## B2 MoW
WC results
remark: doubtful: it includes the strain energy of another functional's geometry
energy of mixing from Mo and W in the Im-3m structure: -11.21 meV/atom